With r2SCAN+SOC, we obtain for a (001)-oriented surface of PdBiTe [No. 198] (film 13.3 angstroms in thickness) a density of states within about 0.2 eV of the Fermi level of 0.463 states/eV per atom.

With optPBE-vdW, we obtain for Se substituting for Te (3-fold site) in hexagonal Sb₂Te [No. 164] (dopant: Se, 8.33%) (remark: doubtful) a density of states within about 0.4 eV of the Fermi level of 0.162 states/eV per atom.

With r²SCAN, we obtain for a (100)-oriented surface of CaNiAgGe [No. 129] (film 5.9 angstroms in thickness) a work function of 3.2 eV.

With WC, we obtain for a (0001)-oriented surface of Nb₄W₃ [No. 166] (film 13.0 angstroms in thickness) (remark: doubtful: it includes the strain energy of another functional's geometry) a surface energy of 3.5 J/m².

With HSE06, we obtain for Ti5NiGa4 [P4/mmm] a theoretical band gap of 0.0 eV.

Calculations on Nb substituting for Ta in TaSi₃C₄ [No. 38] (1-in-4 replacement) with r2SCAN+SOC yield a density of states within about 0.4 eV of the Fermi level of 0.258 states/eV per atom.

With mBEEF, we obtain for Pt₆TeSe₅ [No. 155] a volume of 19 Å³ per atom.

With SCAN, we obtain for NaCuHgGeS₄ [No. 5] (remark: doubtful: it includes the strain energy of another functional's geometry) an energy of mixing from Na2HgGeS4 and Cu2HgGeS4 in the I-42m structure of 17.59 meV/atom.

Calculations on Sc₄Pt₂AuAg [No. 166] with MACE-MPA-0 (machine-learned potential) yield a bulk modulus of 100 GPa.

With r²SCAN, we obtain for the (110) surface of Ba2LaRhO6 [Fm-3m] (9.0 Å film) a density of states within about 0.2 eV of the Fermi level of 0.235 states/eV per atom, a spin polarisation near the Fermi level of -99.93 % and a largest spin moment on one atom of 1.062 μB.

With PET-MAD-S 1.6 (machine-learned potential), we obtain for a neutral In-site vacancy (4-fold site) in ScIn₂S₄ [No. 74] (relative to the pure elements, supercell of 28 atoms) a formation energy of -1.0 eV.

Calculations on the (010) surface of Ta3Mo [Immm] (6.9 Å film) with r²SCAN (remark: doubtful) yield a density of states within about 0.2 eV of the Fermi level of 1.170 states/eV per atom.

With HSE06, we obtain for neutral antisite Ti on the Mo sublattice in Ti₂MoAu [No. 123] (relative to the pure elements, supercell of 32 atoms) (remark: doubtful: it includes the strain energy of another functional's geometry) a formation energy of 0.6 eV.

With PBEsol, we obtain for a (110)-oriented surface of Pd₂Ag₂Al [No. 139] (film 4.1 angstroms in thickness) a surface energy of 1.4 J/m².

Calculations on CuAg₃Hf₂P₄ [No. 8] with PET-OMat-S (machine-learned potential) yield a volume of 18 Å³ per atom.

Calculations on K₃Ba₆Bi₂SbO₃ [No. 12] with HSE06 yield a volume of 31 Å³ per atom.